DFT results

Q: What does TASK on r2SCAN geometries give for InP (F-43m) with Ca on 3.12% of the In sites (6.1×10²⁰ cm⁻³) (periodic array of neutral dopants, at the undoped r2SCAN+rVV10 lattice, no spin-orbit coupling) (remark: the same calculation in HSE06 missed its lab check)?
A: The calculated bandgap shift upon doping, measured between the host-like band edges is 0.048 eV.

Q: What does harmonic transition-state theory on r2SCAN+rVV10//rev-vdW-DF2 give for the reaction Zn(C2H5)Cl* → ZnCl* + C2H5* on Ir(111) (remark: the same calculation in rev-vdW-DF2 missed its lab check on barriers)?
A: The log10 of the backward rate constant in site⁻¹ s⁻¹ at 300 °C and unit coverages is 4.5 and the log10 γ at 300 °C, γ = reaction probability per gas-surface collision is 0.0.